r2SCAN+D3(BJ)-ATM run on La2YRh4Sb3 (space group P-4m2), neutral Y-on-Rh antisite (site 2 of 3), 30-atom cell, from the pure elements finished: formation energy = 0.40 eV
DFT-PBEsol run on SrLaAg₂Ge₂ (space group P-3m1, trigonal), (11-20) surface, slab thickness = 6.8 Å finished: surface energy = 1.15 J/m²
HISS+SOC run on PtBi2 (space group Pnnm), (100) surface, 11.2 Å film finished: work function = 4.37 eV
DFT-r2SCAN run on Sr₄N₂HBr (space group R-3m, rhombohedral), sulfur-on-nitrogen substitution (S_N), 1 out of 8 finished: calculated widest gap near the Fermi level = 1.953 eV, calculated gap between filled and empty levels = 0.000 eV
DFT-HSE06 run on Pd₇GaAs₂Te₂ (space group I4/mmm, tetragonal), selenium-on-tellurium substitution (Se_Te), 1 out of 4 finished: density of states within about 0.4 eV of the Fermi level = 0.253 states/eV per atom
DFT-HSE06 run on NbPd (space group C2/m, monoclinic), (100) surface, slab thickness = 9.1 Å finished: work function = 4.25 eV
r2SCAN+D3(BJ)-ATM run on MgCdZnSe₃ (space group P3m1, trigonal), neutral magnesium vacancy (V_Mg), supercell of 54 atoms (remark: doubtful: the moment doesn't fit the electron count, so bands are partly filled on this k-mesh) finished: net spin moment of the cell = 1.621 μB, largest spin moment on one atom = 0.336 μB
PBEsol+DMFT run on MoRuNi (space group P21/m) finished: largest lasting moment of a d shell in the paramagnet = 0.092 μB, largest instantaneous moment of a d shell = 1.773 μB, mass enhancement of the quasiparticles = 1.273